Simulation summary

With r2SCAN, we obtain for CoGeTe (Pbca) a bulk modulus of 111 GPa. Calculations on Rb$_{2}$NaTlF$_{6}$ (Fm$\bar{3}$m) with r2SCAN yield a bulk over shear modulus of 1.90, a longitudinal sound speed of 3.80 km/s, a transverse sound speed of 2.11 km/s, a mean sound speed of 2.35 km/s, a Debye temperature of 272 K and a minimum lattice thermal conductivity of 0.67 W/(m K). Calculations on YCu$_{5}$Al (Pnma) with r2SCAN yield an electrons per atom (filled shells, Y 4d) of 2.4, a band centre from the Fermi level (filled shells, Y 4d) of -2.82 eV, an electrons per atom (filled shells, Cu 3d) of 9.7, a band centre from the Fermi level (filled shells, Cu 3d) of -3.25 eV, an electrons per atom (filled shells, Al 3p) of 2.8 and a band centre from the Fermi level (filled shells, Al 3p) of -3.03 eV. Calculations on Nb$_{4}$SiSb$_{2}$ (I4/mcm) with r2SCAN yield a mean interband ε2 from 800 to 2500 nm of 27. With r2SCAN, we obtain for ScTa6C3S6 (C2/m) a field gradient Vzz (Sc) of -2.54 ×10²¹ V/m², a field gradient's asymmetry (Sc) of 0.04, a quadrupole coupling size (Sc) of 13.5 MHz and a highest NQR line (Sc) of 2.89 MHz. Calculations on C$_{10}$H$_{20}$O$_{2}$ (P2$_{1}$) with HSE06 yield a calculated least direct gap of 7.25 eV and a calculated band gap with spin-orbit coupling of 7.21 eV. With r²SCAN+rVV10, we obtain for Na2CaP2S6·8H2O (C2/c) an elastic constant (C11) of 52.2 GPa, an elastic constant (C12) of 16.8 GPa, an elastic constant (C13) of 25.5 GPa, an elastic constant (C22) of 45.4 GPa, an elastic constant (C23) of 20.2 GPa and an elastic constant (C33) of 39.4 GPa. Calculations on LiZn$_{2}$ReN$_{4}$ (Pmn2$_{1}$) with r2SCAN yield a volume of 12.1 Å³/atom.